First-principles data

crystal	space group	system	theory	computed E_gap [eV]
orthorhombic ordered Sn0.5Si0.25Ge0.25O2	Cmmm	-	RPBE	1.6
WMoO6	Pm	sheet, 2 layers	rVV10	0.8